DFT results

compound & space group & case & experimental value & theory & remark & result \\
\hline
MnPt$_{5}$ & #65 & - & - & DFT-HSE06 & - & density of states within about 0.2 eV of the Fermi level 0.453 states/eV per atom; spin polarisation near the Fermi level 10.85 %; largest spin moment on one atom 4.353 μB \\
SbTaTi & #139 & [001]–[110] shear strain: +5.4% & - & DFT (LDA) & - & density of states within about 0.2 eV of the Fermi level 0.616 states/eV per atom; energy relative to the unstrained cell 5.759 meV/atom; shear stress 1.858 GPa \\
L12 Pd$_{3}$Pt & - & -2% isotropic strain within the (001) plane & - & MS-B86bl & - & density of states within about 0.2 eV of the Fermi level 1.729 states/eV per atom; energy relative to the unstrained cell 7.484 meV/atom; mean in-plane stress, positive in tension -4.335 GPa \\
SnTi$_{2}$ & #139 & - & - & DFT-PBEsol & - & density of states within about 0.2 eV of the Fermi level 1.067 states/eV per atom; mean Fermi velocity 1.906 10⁵ m/s; Drude plasma energy (mean over directions) 2.636 eV; Drude plasma energy (in the basal plane) 2.393 eV; Drude plasma energy (along c) 3.064 eV; resistivity times mean free path, ρλ (mean over directions) 16.13 10⁻¹⁶ Ω m² \\
AlBNbTi$_{2}$ & #123 & lattice parameters set to HfTi$_{2}$AlB values & - & DFT-HSE06 & - & density of states within about 0.2 eV of the Fermi level 0.475 states/eV per atom \\
Ga$_{2}$Sc & #191 & - & - & HSE03 & - & density of states within about 0.2 eV of the Fermi level 0.365 states/eV per atom; mean Fermi velocity 5.891 10⁵ m/s \\
CeCoGe3 & I4mm & +1% uniaxial strain along [100] & - & DFT (LDA) & - & density of states within about 0.2 eV of the Fermi level 1.428 states/eV per atom; energy relative to the unstrained cell 0.707 meV/atom; uniaxial stress, positive in tension 1.614 GPa \\
Rh$_{5}$Ta$_{3}$ & #65 & +1.6% isotropic strain within the (001) plane & - & LAK & - & density of states within about 0.2 eV of the Fermi level 0.635 states/eV per atom \\
BaF$_{6}$Mo & #148 & - & - & DFT-r2SCAN & doubtful: the run may have ended in a false, metastable or unconverged electronic or spin state & density of states within about 0.2 eV of the Fermi level 0.745 states/eV per atom \\
BaInSi2Ge & Imm2 & - & - & DFT-HSE06 & - & density of states within about 0.2 eV of the Fermi level 0.290 states/eV per atom \\
In4NAs3 & Amm2 & - & - & mBEEF & - & density of states within about 0.2 eV of the Fermi level 0.111 states/eV per atom \\
2H-NbS$_{2}$ & - & [11$\bar{2}$0] axis strained uniaxially by +3% & - & MS-B86bl & - & density of states within about 0.2 eV of the Fermi level 0.908 states/eV per atom \\
La2NiAg & P4/mmm & - & - & WC & - & density of states within about 0.2 eV of the Fermi level 1.120 states/eV per atom; mean Fermi velocity 3.560 10⁵ m/s \\
Sr2FeO3 & Immm & - & Sr2FeO3 (phase not stated): ordered moment = 3.1 μB (for Fe) & r2SCAN-L & - & density of states within about 0.2 eV of the Fermi level 0.194 states/eV per atom; spin polarisation near the Fermi level -43.31 %; largest spin moment on one atom 2.758 μB \\
Hf$_{3}$N$_{4}$Ru & #65 & lattice parameters set to Hf$_{3}$TiN$_{4}$ values & - & DFT-r2SCAN & - & density of states within about 0.2 eV of the Fermi level 0.605 states/eV per atom \\
RhS$_{2}$Te & #12 & +2.4% isotropic strain within the (001) plane & - & DFT-r2SCAN & - & density of states within about 0.2 eV of the Fermi level 0.322 states/eV per atom; mean Fermi velocity 5.664 10⁵ m/s; energy relative to the unstrained cell 13.13 meV/atom; mean in-plane stress, positive in tension 3.948 GPa \\